Calculated properties

r2SCAN run on Co2SiZn [No. 123], (110) surface plane, 11.4 Å thick finished: mean distance to the nearest neighbour = 2.344 Å, distance between the film's outermost nuclei = 9.811 Å, shortest distance between two atoms = 2.251 Å
PBEsol run on Ge3Si6C [R3m], (11-20) surface, 7.5 Å film finished: mean distance to the nearest neighbour = 2.212 Å, distance between the film's outermost nuclei = 6.831 Å, shortest distance between two atoms = 1.807 Å
r2SCAN run on Rh3W [No. 59], (100) surface plane, 4.3 Å thick finished: mean distance to the nearest neighbour = 2.501 Å, distance between the film's outermost nuclei = 2.182 Å, shortest distance between two atoms = 2.499 Å
r2SCAN run on Au2Sn3 [No. 167], (10-11) surface plane, 8.8 Å thick finished: mean distance to the nearest neighbour = 2.732 Å, distance between the film's outermost nuclei = 6.264 Å, shortest distance between two atoms = 2.709 Å
r2SCAN run on IrNi3CuAl5 [P4mm], (110) surface, 4.1 Å film finished: mean distance to the nearest neighbour = 2.453 Å, distance between the film's outermost nuclei = 2.283 Å, shortest distance between two atoms = 2.402 Å
r2SCAN run on SbScTe [No. 62], (100) surface plane, 15.0 Å thick finished: mean distance to the nearest neighbour = 2.993 Å, distance between the film's outermost nuclei = 13.95 Å, shortest distance between two atoms = 2.881 Å
r2SCAN run on ordered Ta0.5Nb0.5Se4 [No. 89], (100) surface plane, 11.8 Å thick finished: mean distance to the nearest neighbour = 2.579 Å, distance between the film's outermost nuclei = 9.806 Å, shortest distance between two atoms = 2.479 Å
PBEsol run on CGa2V6, (101) surface slab, roughly 9 angstroms thick, using the ordered phase's crystallographic axes, outermost vanadium atoms replaced by niobium finished: mean distance to the nearest neighbour = 2.153 Å, height between the outermost atoms = 7.649 Å, distance from a replaced site to the nearest atom of the rest of the film = 2.016 Å
PBEsol run on CCrNZr [No. 160], (11-20) surface plane, 4.7 Å thick (remark: not the ground state) finished: mean distance to the nearest neighbour = 1.965 Å, distance between the film's outermost nuclei = 3.366 Å, shortest distance between two atoms = 1.790 Å
PBEsol run on Bi2CTi6 [No. 139], (101) surface plane, 9.7 Å thick finished: mean distance to the nearest neighbour = 2.277 Å, distance between the film's outermost nuclei = 7.881 Å, shortest distance between two atoms = 2.042 Å
PBEsol run on PdRh, (11-20) surface slab, approx. thickness 10 Å, Pt instead of the outermost Pd finished: mean distance to the nearest neighbour = 2.603 Å, height between the outermost atoms = 7.998 Å, distance from a replaced site to the nearest atom of the rest of the film = 2.600 Å
PBEsol run on Al2CeZn2 [No. 139], (100) surface plane, 4.2 Å thick finished: mean distance to the nearest neighbour = 2.622 Å, distance between the film's outermost nuclei = 2.328 Å, shortest distance between two atoms = 2.506 Å